β-Si3N4(0001) with 6.0 NH2 and 6.0 NH per nm², etch step (*N)Si(OH)3 + H2O(g) + H2O(g) → *NH + H2O(g) + Si(OH)4(g) (H2O breaking the last Si-N back bond, with a second H2O as the proton's relay; once the site has reacted with 2 H2O), 1.50 nm² cell by HSE06-D3(BJ)//r²SCAN+rVV10 with a ωB97M-V cluster correction (remark: r2SCAN+rVV10 missed its lab check on barriers) => Ea (from the adsorbed state) 1.90 eV, transition state energy ETS referenced to the free reactants 0.75 eV, Ea,rev (from adsorbed products) 2.25 eV
α-cristobalite SiO2(101) with 4.9 single silanols per nm², reaction O-ZnMe* + H → O-Zn* + CH4 (ligand's removal by a hydrogen atom; following O-H* + ZnMe2 → O-ZnMe* + CH4; the grafted Zn is bonded to one O of the surface), 1.63 nm² cell by ωB97M-V//r²SCAN+rVV10 (remark: not checked against measurements) => Ea from the adsorbed state 0.64 eV, relative energy of the transition state (zero = separated reactants) 0.68 eV, Ea,rev (from adsorbed products) 2.28 eV, overall energy barrier including desorption (largest rise from any state to a later one) 0.68 eV